{"compound": "Ca4As2ClBr", "space_group": "P2/m", "method": "LDA", "remark": "doubtful: it includes the strain energy of another functional's geometry", "formation energy [eV per atom]": -1.7}
{"compound": "Cs2NbF4", "space_group": "I4/mmm", "method": "r²SCAN", "formation energy [eV per atom]": -2.5}
{"compound": "HgHfO3", "space_group": "No. 167", "method": "rev-vdW-DF2", "remark": "doubtful: it includes the strain energy of another functional's geometry", "formation energy [eV per atom]": -2.4}
{"compound": "TlGaAl3As5", "space_group": "Imm2", "method": "PBEsol", "formation energy [eV per atom]": -0.3}
{"compound": "Mo2Al2C", "space_group": "No. 194", "method": "r²SCAN", "formation energy [eV per atom]": -0.2}
{"compound": "Ti3TaIn2", "space_group": "P-3m1", "method": "WC", "formation energy [eV per atom]": -0.2}
{"compound": "La2Y2Ge2O", "space_group": "I4/mmm", "method": "LDA", "formation energy [eV per atom]": -1.6}
{"compound": "Cu2TiSnO6", "space_group": "No. 25", "method": "r2SCAN+D3(BJ)", "remark": "not the ground state", "formation energy [eV per atom]": -1.7}
{"compound": "MoTiCN", "space_group": "No. 10", "method": "r²SCAN", "formation energy [eV per atom]": -0.8}
{"compound": "Sn2HfSiO6", "space_group": "R3", "method": "PBEsol", "remark": "doubtful: it includes the strain energy of another functional's geometry", "formation energy [eV per atom]": -2.4}
{"compound": "Ca2MgVO4", "space_group": "Cmmm", "method": "HSE06", "remark": "not the ground state", "formation energy [eV per atom]": -2.7}
{"compound": "CuHg2GaS4", "space_group": "No. 121", "method": "PET-OMat-S (machine-learned potential)", "formation energy [eV per atom]": -0.3}
{"compound": "Ti3PtS4Se2Te2", "space_group": "No. 1", "method": "r2SCAN+D3(BJ)", "formation energy [eV per atom]": -1.1}
{"compound": "PbGe4SSe4", "space_group": "No. 160", "method": "HSE06", "formation energy [eV per atom]": -0.2}
{"compound": "Hf2AlN MAX phase", "space_group": "No. 194", "method": "RPA@PBEsol", "remark": "doubtful: it includes the strain energy of another functional's geometry", "formation energy [eV per atom]": -1.1}
{"compound": "CuGaZn", "space_group": "No. 129", "method": "optB86b-vdW", "formation energy [eV per atom]": 0.0}
{"compound": "InGaAlBAsN3", "space_group": "No. 1", "method": "r²SCAN", "formation energy [eV per atom]": -0.3}
{"compound": "HfCu2Al", "space_group": "No. 194", "method": "r2SCAN-L", "remark": "doubtful: it includes the strain energy of another functional's geometry", "formation energy [eV per atom]": -0.3}
{"compound": "TaMoPd10", "space_group": "No. 12", "method": "PBEsol", "formation energy [eV per atom]": -0.3}
{"compound": "HfZr2MoN4", "space_group": "No. 156", "method": "rev-vdW-DF2", "formation energy [eV per atom]": -1.5}
{"compound": "Ta4NbW5", "space_group": "P4/mmm", "method": "AM05", "remark": "doubtful: it includes the strain energy of another functional's geometry", "formation energy [eV per atom]": -0.1}
{"compound": "MgSn5", "space_group": "No. 189", "method": "PBEsol", "formation energy [eV per atom]": 0.0}
{"compound": "VWN", "space_group": "Imma", "method": "PET-MAD-S 1.6 (machine-learned potential)", "formation energy [eV per atom]": -0.6}
{"compound": "ordered Hg0.5Zn0.5C2N2S2", "space_group": "No. 82", "method": "vdW-DF3-opt1", "remark": "doubtful: it relaxed to a cell whose proportions differ from the given one's by over 8%", "formation energy [eV per atom]": 0.1}
{"compound": "BeZn2S2Te", "space_group": "Imm2", "method": "PBEsol", "formation energy [eV per atom]": -0.7}
{"compound": "ordered Mg1.25Cd0.75C", "space_group": "No. 215", "method": "MACE-MPA-0 (machine-learned potential)", "formation energy [eV per atom]": 0.6}
{"compound": "ordered CGe0.5Si3.5", "space_group": "No. 160", "method": "r2SCAN+rVV10", "remark": "doubtful: it includes the strain energy of another functional's geometry", "formation energy [eV per atom]": 0.3}
{"compound": "Ba2V2O7", "space_group": "No. 12", "method": "r2SCAN+D3(BJ)", "formation energy [eV per atom]": -3.0}
{"compound": "ordered Ga0.5Al0.5P0.75Sb0.25", "space_group": "No. 35", "method": "vdW-DF3-opt2", "formation energy [eV per atom]": -0.4}
{"compound": "AgCu5", "space_group": "No. 123", "method": "SCAN+rVV10", "formation energy [eV per atom]": 0.1}
{"compound": "In6PSb2As3", "space_group": "C2", "method": "PBEsol", "formation energy [eV per atom]": -0.1}
{"compound": "CsRbGaInO4", "space_group": "P2/m", "method": "r²SCAN", "formation energy [eV per atom]": -1.6}